* CuRh (space group No. 123): PET-OMAD-S (machine-learned potential) volume 12.5 A^3/atom
* PtRuAgAl (space group No. 216): DFT-PBEsol lowest Γ-point phonon frequency excluding acoustic modes (imaginary reported as negative) 137.4 cm⁻¹